Calculated properties

We ran detailed balance with unit sticking on optB88-vdW//rev-vdW-DF2 on SiHCl3 adsorbed on Si-terminated MnP-type RhSi(011) (axes b < a < c) (remark: the same calculation in rev-vdW-DF2 missed its lab check on binding energies) and found that its log10 of the desorption rate constant in s⁻¹ (200 °C) is 10.2, its log10 of the desorption rate constant in s⁻¹ (300 °C) is 11.1 and its log10 of the desorption rate constant in s⁻¹ (400 °C) is 11.7. We ran detailed balance with unit sticking on optB88-vdW//rev-vdW-DF2 on AlH2(dmap) adsorbed on Al-terminated θ-CuAl2(001) (dmap: 1-dimethylamino-2-propoxide) (remark: the same calculation in rev-vdW-DF2 missed its lab check on binding energies) and found that its log10 of the desorption rate constant in s⁻¹ (200 °C) is -4.7, its log10 of the desorption rate constant in s⁻¹ (300 °C) is -0.6 and its log10 of the desorption rate constant in s⁻¹ (400 °C) is 2.2. When SiO on tetragonal MoSi2(112) with Si termination is calculated with detailed balance with unit sticking on r2SCAN+rVV10//rev-vdW-DF2 (remark: the same calculation in rev-vdW-DF2 missed its lab check on binding energies; the surface itself rearranges), the log10 of the desorption rate constant in s⁻¹ (200 °C) is -12.8, the log10 of the desorption rate constant in s⁻¹ (300 °C) is -7.7 and the log10 of the desorption rate constant in s⁻¹ (400 °C) is -4.2. When CH3CHNCH3 adsorbed on the Ru (10-11) facet is calculated with detailed balance with unit sticking on optB88-vdW//rev-vdW-DF2 (remark: the same calculation in rev-vdW-DF2 missed its lab check on binding energies), the log10 of the desorption rate constant in s⁻¹ (200 °C) is -4.3, the log10 of the desorption rate constant in s⁻¹ (300 °C) is -0.3 and the log10 of the desorption rate constant in s⁻¹ (400 °C) is 2.4. We ran detailed balance with unit sticking on r2SCAN+rVV10//rev-vdW-DF2 on SiBr2I2 adsorbed on Si-terminated C49-TiSi2(021) (axes a < c < b) (remark: the same calculation in rev-vdW-DF2 missed its lab check on binding energies; some starts fell apart, so it may be short-lived) and found that its log10 of the desorption rate constant in s⁻¹ (200 °C) is 12.3, its log10 of the desorption rate constant in s⁻¹ (300 °C) is 13.1 and its log10 of the desorption rate constant in s⁻¹ (400 °C) is 13.7. When cod adsorbed on Al/Ir-terminated IrAl(110) (cod: 1,5-cyclooctadiene) is calculated with detailed balance with unit sticking on rev-vdW-DF2 (remark: this method missed its lab check on binding energies), the log10 of the desorption rate constant in s⁻¹ (200 °C) is -0.2, the log10 of the desorption rate constant in s⁻¹ (300 °C) is 3.1 and the log10 of the desorption rate constant in s⁻¹ (400 °C) is 5.5. When MoO2I2 adsorbed on the Mo (321) facet is calculated with detailed balance with unit sticking on RPBE//rev-vdW-DF2 (remark: the same calculation in rev-vdW-DF2 missed its lab check on binding energies), the log10 of the desorption rate constant in s⁻¹ (200 °C) is -32.3, the log10 of the desorption rate constant in s⁻¹ (300 °C) is -23.5 and the log10 of the desorption rate constant in s⁻¹ (400 °C) is -17.4. When surface-bound NO on silicon-terminated CoSi2(111) is calculated with detailed balance with unit sticking on RPBE//rev-vdW-DF2 (remark: the same calculation in rev-vdW-DF2 missed its lab check on binding energies), the log10 of the desorption rate constant in s⁻¹ (200 °C) is 6.6, the log10 of the desorption rate constant in s⁻¹ (300 °C) is 8.4 and the log10 of the desorption rate constant in s⁻¹ (400 °C) is 9.7. When SiI2 on Co/Si-terminated CoSi(100) is calculated with detailed balance with unit sticking on r2SCAN+rVV10//rev-vdW-DF2 (remark: the same calculation in rev-vdW-DF2 missed its lab check on binding energies; some starts fell apart, so it may be short-lived; the slab's lower magnetic state isn't used), the log10 of the desorption rate constant in s⁻¹ (200 °C) is -24.5, the log10 of the desorption rate constant in s⁻¹ (300 °C) is -17.3 and the log10 of the desorption rate constant in s⁻¹ (400 °C) is -12.2. We ran detailed balance with unit sticking on r2SCAN+rVV10//rev-vdW-DF2 on CH3I* on Si-terminated PtSi(011) (setting with b < a < c) (remark: the same calculation in rev-vdW-DF2 missed its lab check on binding energies) and found that its log10 of the desorption rate constant in s⁻¹ (200 °C) is 8.4, its log10 of the desorption rate constant in s⁻¹ (300 °C) is 9.5 and its log10 of the desorption rate constant in s⁻¹ (400 °C) is 10.2. We ran detailed balance with unit sticking on optB88-vdW//rev-vdW-DF2 on AlH2(EtCp) adsorbed on Al/Ni-terminated NiAl(110) (remark: the same calculation in rev-vdW-DF2 missed its lab check on binding energies; some starts fell apart, so it may be short-lived) and found that its log10 of the desorption rate constant in s⁻¹ (200 °C) is -4.9, its log10 of the desorption rate constant in s⁻¹ (300 °C) is -1.1 and its log10 of the desorption rate constant in s⁻¹ (400 °C) is 1.6. We ran detailed balance with unit sticking on optB88-vdW//rev-vdW-DF2 on SiCl3N(CH3)2 on Ni/Si-terminated NiSi(111) (remark: the same calculation in rev-vdW-DF2 missed its lab check on binding energies) and found that its log10 of the desorption rate constant in s⁻¹ (200 °C) is 10.7, its log10 of the desorption rate constant in s⁻¹ (300 °C) is 12.0 and its log10 of the desorption rate constant in s⁻¹ (400 °C) is 12.9.